Calculated properties

| formula | case | method | remark | transition level above valence band of ZnO (0/-1) [eV] |
|---|---|---|---|---|
| interstitial H near the interface of amorphous Al2O3 on ZnO(11-20) | 1.9 Å from interface 1 in a-Al<sub>2</sub>O<sub>3</sub>, bonded to 1 O for q = +1 and to 1 Al for q = -1 | TASK | one site in one model; a metastable level in HSE06; the same calculation in HSE06 missed its lab check | 0.62 |